GePt3Si2TiZr2 in Imm2, +0.75% shear strain between [010] and [001]; PBEsol; calculated energy band gap: 1.17 eV
I4In2Sn in C2/m, at 1 GPa; r2SCANh+SOC; calculated energy band gap: 1.29 eV
LiNiO2 in P21/c; PBEsol; cell volume per atom: 8.3 Å³/atom
CaLi2Si in F-43m; evGW@r2SCAN; calculated minimum direct energy gap: 1.719 eV
Co3CuTa2 in R-3m; AM05; N(E) within ~0.2 eV of E_F: 1.064 states/eV per atom
ordered Sn0.9Si0.1 in R3m, +2% biaxial strain in the (0001) plane; r2SCAN+SOC; N(E) within ~0.2 eV of E_F: 0.044 states/eV per atom
Ag2HgGeS3Te in Cm, +3% biaxial strain in the (001) plane, other dimensions held; r²SCAN; E_strain: 13.09 meV atom⁻¹; mean in-plane stress σ_∥ (positive = tensile): 2.645 GPa
InPd2Ti in P4/mmm; r²SCAN; cell volume per atom: 16.7 Å³/atom
CaNiS2 in Cmcm; r²SCAN; cell volume per atom: 19.8 Å³/atom
GeAsSe in Pnna, +3% biaxial strain in the (001) plane; rVV10; E_strain: 10.59 meV atom⁻¹; mean in-plane stress σ_∥ (positive = tensile): 2.022 GPa
ordered RbGaBr2.5Cl0.5 in P1; r²SCAN; formation energy: -1.55 eV atom⁻¹
AgCuHgSe4Si in I-4; PET-OMat-S (machine-learned potential); elastic stiffness coefficient c44: 26.23 GPa; ν_H: 0.340; longitudinal sound velocity v_l (polycrystalline): 3.602 km/s; transverse elastic wave velocity in the polycrystal: 1.775 km/s; θ_D^el: 203.3 K
As2BaIr2 in I4/mmm; PBEsol; room-temperature resistivity: 48.5 μΩ cm
gurimite (Ba3O8V2), -0.5% biaxial strain in the (0001) plane; PBEsol; E_strain: 0.304 meV atom⁻¹; mean in-plane stress σ_∥ (positive = tensile): -0.627 GPa
AgI4In in I-4, at 3 GPa; r2SCAN+D3(BJ)-ATM; lowest zone-centre optic mode frequency (negative when imaginary): 37.58 cm^-1; relative permittivity ε_r (electronic contribution, averaged over directions): 5.125; mean long-wavelength refractive index: 2.264
Al3CoSn2Y3 in P-62m; MS-B86bl; calculated energy band gap: 0.00 eV